First-principles data

[DFT (r2SCAN)] Sc2Cu17 (#166), (11-20)-oriented surface: E_surf = 1.52 J/m^2
[DFT-PBEsol] Sc6Ru7Al16 (#225), (211)-oriented surface: E_surf = 1.96 J/m^2
[the study of adsorption in HSE06 (starting from r2SCAN's structures)] NaBiCl4 (P2/c), (010) surface, slab: large: N2 adsorption energy (HSE06) = -0.11 eV
[r2SCAN+rVV10] BaPb2(CO3)2F2 (R-3m): net magnetization = 0.00 Bohr magnetons per atom